Computed values

crystal & system & theory & remark & theoretical change in the band gap on doping (between the host-like band edges) [eV] \\
\hline
MgZnO2 (Pmc21) with Al on 6.25% of the Mg sites (1.3×10²¹ cm⁻³) & ordered alloy, periodic array of neutral dopants, at the undoped r2SCAN lattice, no spin-orbit coupling & HSE06 on r2SCAN geometries & this method missed its lab check & -0.187 \\